Simulation summary

- CuAu-ordered Ga0.5Al0.5As, Cu(Al), chemically ordered alloy: r²SCAN distance from the Cu atom to its nearest neighbour, As (charge 0) 2.36 Å, displacement of the Cu atom from the lattice site (charge 0) 0.05 Å, distance from the Cu atom to its nearest neighbour, As (charge -1) 2.32 Å, displacement of the Cu atom from the lattice site (charge -1) 0.15 Å, distance from the Cu atom to its nearest neighbour, As (charge -2) 2.37 Å, displacement of the Cu atom from the lattice site (charge -2) 0.01 Å
- As2Se3 in C2/m, Cu(i): DD-RSH-CAM distance from the Cu atom to its nearest neighbour, As (charge +1) 2.43 Å, distance from the Cu atom to its nearest neighbour, As (charge -1) 2.43 Å
- cubic BAs in F-43m, Cu on B's site: DD-RSH-CAM distance from the Cu atom to its nearest neighbour, As (charge +1) 2.23 Å, displacement of the Cu atom from the lattice site (charge +1) 0.06 Å, distance from the Cu atom to its nearest neighbour, As (charge 0) 2.22 Å, displacement of the Cu atom from the lattice site (charge 0) 0.04 Å, distance from the Cu atom to its nearest neighbour, As (charge -1) 2.21 Å, displacement of the Cu atom from the lattice site (charge -1) 0.04 Å
- InAs, Cu(In): HSE (remark: this charge state isn't settled) distance from the Cu atom to its nearest neighbour, As (charge -1) 2.40 Å, displacement of the Cu atom from the lattice site (charge -1) 0.04 Å